DFT-r2SCAN predicts that Mg3Zr2 [R-3m, #166] has a volume per atom of 23 Å³ per atom.